Ba4Pt2ZnCuSb4 (#44), -3% uniaxial strain along [001] by r²SCAN -> a 4.679 Å, b-axis lattice constant 19.70 Å, lattice constant c 7.739 Å, calculated density 7.240 g/cm3, average nearest-neighbor distance 2.877 Å, d_min(Sb–first shell) 2.586 Å
PbHfO3 (R3m), at 5 GPa by HSE06 -> a 5.779 Å, lattice constant c 7.144 Å, calculated density 10.46 g/cm3, average nearest-neighbor distance 2.094 Å, relative volume variation -3.130 %
SnTeS4 (P2/m) by r²SCAN+rVV10 -> a 5.958 Å, b-axis lattice constant 3.724 Å, lattice constant c 6.477 Å, calculated density 4.328 g/cm3, average nearest-neighbor distance 2.598 Å, interaxial angle β in the conventional cell 90.08 deg
InGaBP3 (#156), -0.5% biaxial strain in the (0001) plane by HSE06 -> a 3.724 Å, lattice constant c 9.406 Å, calculated density 4.238 g/cm3, average nearest-neighbor distance 2.198 Å, d_min(In–first shell) 2.433 Å, maximum distance from In to its first-shell neighbors 2.508 Å
Al4AsBi3 (#25) by r²SCAN -> a 4.372 Å, b-axis lattice constant 8.765 Å, lattice constant c 6.182 Å, calculated density 5.676 g/cm3, average nearest-neighbor distance 2.616 Å, average bond length from Al to its 4 closest atoms 2.683 Å
ZnSiPSb (#9), -0.75% biaxial strain in the (001) plane by r²SCAN -> a 8.035 Å, b-axis lattice constant 8.040 Å, lattice constant c 6.814 Å, calculated density 4.524 g/cm3, average nearest-neighbor distance 2.367 Å, d_min(Si–first shell) 2.276 Å
ScSnIO6 (#149), +1.2% biaxial strain in the (0001) plane by r²SCAN -> a 5.424 Å, lattice constant c 5.068 Å, calculated density 4.971 g/cm3, average nearest-neighbor distance 1.992 Å, d_min(O–first shell) 1.898 Å, maximum distance from O to its first-shell neighbors 2.125 Å
strontium peroxide (SrO2) (#15), -0.75% biaxial strain in the (001) plane by r²SCAN -> a 7.200 Å, b-axis lattice constant 3.794 Å, lattice constant c 7.486 Å, calculated density 4.426 g/cm3, average nearest-neighbor distance 1.848 Å, d_min(O–first shell) 1.502 Å; vs measured: unstrained SrO2 (tetragonal, I4/mmm): density = 4.78 g/cm³ (298 K)
ZnHfN2 (#122) by r²SCAN -> a 4.701 Å, lattice constant c 9.727 Å, calculated density 8.400 g/cm3, average nearest-neighbor distance 2.055 Å
AlSeCl7 (P1), at 4 GPa by r²SCAN+D3(BJ) -> a 5.935 Å, b-axis lattice constant 7.727 Å, lattice constant c 9.114 Å, calculated density 2.906 g/cm3, average nearest-neighbor distance 2.135 Å, d_min(Se–first shell) 2.147 Å
Y2TeS (#166) by r²SCAN -> a 4.091 Å, lattice constant c 20.75 Å, calculated density 5.590 g/cm3, average nearest-neighbor distance 2.842 Å
La3SbBiAs (#15), at 0.5 GPa by r²SCAN -> a 7.933 Å, b-axis lattice constant 13.70 Å, lattice constant c 7.882 Å, calculated density 6.758 g/cm3, average nearest-neighbor distance 3.170 Å, d_min(Bi–first shell) 3.243 Å